compound; case; theory; remark; shortest bond length between an N atom of the adsorbate and an Co atom of the surface [Å]; largest adsorption-induced change in Si-N bond length [Å]; largest adsorption-induced change in C-N bond length [Å]; largest adsorption-induced change in C-H bond length [Å]
trimethyl(pyrrolidino)silane adsorbed on bare Co(0001); non-dissociative adsorption, θ = 0.68 nm⁻²; r2SCAN+rVV10; at best metastable, as a reacted form is lower in r2SCAN+rVV10; 2.28; 0.082; 0.047; 0.012